Simulation summary

crystal; symmetry; system; method; remark; result
Pt2S3; C2/m; Se substituting for S (site 3 of 3), 1 in 18; r2SCAN+D3(BJ); -; N(E) within ~0.4 eV of EF 0.224 states/eV per atom
hcp Ag; #194; substitutional Fe dopant, 1/36 substitution; hybrid DFT (HSE06); -; "N(E) within ~0.4 eV of EF 0.238 states/eV per atom; spin polarization near the Fermi level -5.33 %; largest on-site spin moment 3.728 μ_B"
NbW2AlN4; #6; -; hybrid DFT (HSE06); -; N(E) within ~0.4 eV of EF 0.229 states/eV per atom
V2Al3; #83; In substituting for Al (next to 6 Al and 6 V), 1/18 substitution; mBEEF; -; N(E) within ~0.4 eV of EF 0.651 states/eV per atom
Ti3TaIn2; #123; -; DFT (r2SCAN); -; N(E) within ~0.4 eV of EF 0.793 states/eV per atom
Au5Ag4Zn4; #2; neutral antisite Au on the Ag sublattice, periodic cell with 26 atoms; DFT (r2SCAN); doubtful; N(E) within ~0.4 eV of EF 0.296 states/eV per atom
RhPtAg; #129; Ni substituting for Pt, 25% Ni substitution; hybrid DFT (HSE06); -; N(E) within ~0.4 eV of EF 0.618 states/eV per atom
AgCu8In3; #156; neutral In vacancy (next to 12 Cu and 4 In), periodic cell with 36 atoms; DFT (r2SCAN); -; N(E) within ~0.4 eV of EF 0.337 states/eV per atom
D022 VPd3; -; Ti substituting for vanadium, 1/8 substitution; DFT (PBEsol); doubtful; "N(E) within ~0.4 eV of EF 0.836 states/eV per atom; spin polarization near the Fermi level 4.76 %; total spin moment per cell 0.371 μ_B; largest on-site spin moment 0.821 μ_B"
Al5Si; #157; Sb substituting for Si, 1/12 substitution; PBEsol+D3(BJ); -; N(E) within ~0.4 eV of EF 0.432 states/eV per atom
CaIn3; #194; Sc substituting for Ca, 1/6 substitution; HSE12s; -; N(E) within ~0.4 eV of EF 0.439 states/eV per atom
Ti4Ga2AlGe5; #5; -; HSE12; -; N(E) within ~0.4 eV of EF 0.329 states/eV per atom
VNi3Se4; #215; neutral N at an interstitial site, periodic cell with 32 atoms; DFT (PBEsol); -; N(E) within ~0.4 eV of EF 0.742 states/eV per atom
Ba2As; #62; Ge substituting for As, 1/8 substitution; hybrid DFT (HSE06); -; N(E) within ~0.4 eV of EF 0.602 states/eV per atom
Ca3N; #193; -; hybrid DFT (HSE06); -; N(E) within ~0.4 eV of EF 0.394 states/eV per atom
Ta4MoSe10; #8; -; rev-vdW-DF2; -; N(E) within ~0.4 eV of EF 0.547 states/eV per atom
ScRuGa5; #123; Ta substituting for Sc, 1/4 substitution; v2-sregTM; -; N(E) within ~0.4 eV of EF 0.369 states/eV per atom
Ba2Zn6In; #164; -; DFT (LDA); -; N(E) within ~0.4 eV of EF 0.488 states/eV per atom
Hf3Si2; P4/mbm; neutral Hf interstitial, 30-atom cell; DFT (LDA); -; N(E) within ~0.4 eV of EF 0.524 states/eV per atom
CaIrInGa2Al; #51; -; hybrid DFT (HSE06); -; N(E) within ~0.4 eV of EF 0.229 states/eV per atom
Cr3Mo3Ge2; R32; -; DFT (r2SCAN); -; N(E) within ~0.4 eV of EF 0.645 states/eV per atom
Cu3Al; #194; neutral H at an interstitial site, periodic cell with 24 atoms; AM05; -; N(E) within ~0.4 eV of EF 0.288 states/eV per atom
Nb5Te4; I4/m; Ta substituting for Nb (12-fold site), 1 in 15; hybrid DFT (HSE06); -; N(E) within ~0.4 eV of EF 0.476 states/eV per atom
La2Pd3AgP4; #115; -; vdW-DF2; -; N(E) within ~0.4 eV of EF 0.426 states/eV per atom
Cr6N2AsP; I-42m; -; DFT (PBEsol); doubtful; "N(E) within ~0.4 eV of EF 0.826 states/eV per atom; spin polarization near the Fermi level 8.46 %; shear modulus (VRH average) 130.8 GPa; Hill-averaged Young's modulus 330.1 GPa; maximum phonon frequency at Γ (simulation cell) 683.1 cm⁻¹; largest on-site spin moment 1.117 μ_B"
NbRhCo2; #123; Cu substituting for Rh, 1/8 substitution; MS1; doubtful: the cells may differ in a second way, such as a distortion that only some of them made, so their differences needn't come from the stated change; N(E) within ~0.4 eV of EF 0.630 states/eV per atom
La5Ga2; Ibam; -; WC; -; N(E) within ~0.4 eV of EF 1.139 states/eV per atom
Ag6InSb; #187; -; DFT (PBEsol); -; N(E) within ~0.4 eV of EF 0.292 states/eV per atom
B2 VRu; Pm-3m; Sc substituting for V, 1 in 16; WC; -; N(E) within ~0.4 eV of EF 1.517 states/eV per atom
Zr2Ti4NbN7; #166; Sn substituting for Ti (site 2 of 2), 25% Sn substitution; r2SCAN+SOC; -; N(E) within ~0.4 eV of EF 0.293 states/eV per atom
MoNi14Ga; #123; neutral Ni vacancy (site 2 of 5), periodic cell with 32 atoms; GAM; -; "N(E) within ~0.4 eV of EF 1.240 states/eV per atom; spin polarization near the Fermi level -54.55 %; total spin moment per cell 10.74 μ_B; largest on-site spin moment 0.822 μ_B"
Hf2AsP; R3m; neutral C interstitial, 52-atom cell; DFT (r2SCAN); -; N(E) within ~0.4 eV of EF 0.198 states/eV per atom